## Ag$_4$Si$_3$ (I4mm)
r2SCAN results
volume: 16 Å^3/atom

## TaZn2 (Fd-3m)
r2SCAN results
volume: 15 Å^3/atom

## AgCuCdSiS4 (I-4)
GAM results
volume: 22 Å^3/atom

## ordered Hf$_{0.5}$Zr$_{0.5}$SiC$_2$ (P3m1), +3% (0001) biaxial strain
r2SCAN results
volume: 14 Å^3/atom